{"formula": "CdCu2ZnO4", "sg": "P-42m, No. 111", "xc": "PBEsol", "remark": "doubtful: the cell and its end members may not have kept one structure", "enthalpy of mixing ΔH_mix from the P-43m end members Cd3ZnO4 and Cu3ZnO4 [meV atom⁻¹]": 17.57}
{"formula": "Cd2CuZnO4", "sg": "P-42m, No. 111", "xc": "LDA+U", "remark": "doubtful: the cell and its end members may not have kept one structure", "enthalpy of mixing ΔH_mix from the P-43m end members Cd3ZnO4 and Cu3ZnO4 [meV atom⁻¹]": 3.181}